1. ScAgP₂Se₆ in #163, free-standing 2D crystal, N = 4 layers: rVV10 CBM depth below vacuum 4.27 eV
2. potassium tribromide in #2, (001) face, 21.0 Å thick layer: WC CBM depth below vacuum 4.36 eV
3. bismuth selenobromide, neutral Bi on the Br site in a sheet, simulation box of 36 atoms: HSE06 (remark: doubtful) CBM depth below vacuum 4.89 eV
4. KHg₂AlS₄ in #23, (100) face, 12.8 Å thick layer: vdW-DF2 CBM depth below vacuum 4.39 eV
5. Na2LiCoH6 in P-3m1, (11-20) surface, 10.0 Å film: HSE06 CBM depth below vacuum 2.20 eV
6. YFBr₂, I substitutional on Br in a sheet, 1 in every 18 substituted: GAM CBM depth below vacuum 3.61 eV
7. NH4At in P-43m, (110) surface, 15.4 Å film: SG4 CBM depth below vacuum 2.47 eV
8. V₂Cr₂GaSe₈ in #44, (110) face, 15.1 Å thick layer: r2SCAN+rVV10 CBM depth below vacuum 5.17 eV